Calculated properties

KCdICl2 (space group Cmcm) by r2SCAN+rVV10 => average net Bader charge per K atom 0.86 e, average net Bader charge per Cd atom 1.07 e, average net Bader charge per I atom -0.56 e, average net Bader charge per Cl atom -0.69 e
Mg16Al12S (space group R3m) by r2SCAN => average net Bader charge per Mg atom 1.40 e, average net Bader charge per Al atom -1.73 e, average net Bader charge per S atom -1.57 e
CsMgMnCl6 (space group C2) by r2SCAN+U+rVV10 => average net Bader charge per Cs atom 0.90 e, average net Bader charge per Mg atom 1.74 e, average net Bader charge per Mn atom 1.62 e, average net Bader charge per Cl atom -0.71 e
Dy2(CO3)3 (space group I213) by r2SCAN => average net Bader charge per Dy atom 2.32 e, average net Bader charge per C atom 2.39 e, average net Bader charge per O atom -1.31 e
Br3Cl (space group P-1) by r2SCAN+rVV10 => average net Bader charge per Br atom 0.08 e, average net Bader charge per Cl atom -0.23 e
Ta14V (space group P42/mnm) by r2SCAN => average net Bader charge per Ta atom -0.02 e, average net Bader charge per V atom 0.32 e
PbTe (space group Cm) by r2SCAN+rVV10 => average net Bader charge per Pb atom 0.69 e, average net Bader charge per Te atom -0.69 e
TiPd2Au2 (space group C2/m) by r2SCAN => average net Bader charge per Ti atom 1.61 e, average net Bader charge per Pd atom -0.32 e, average net Bader charge per Au atom -0.49 e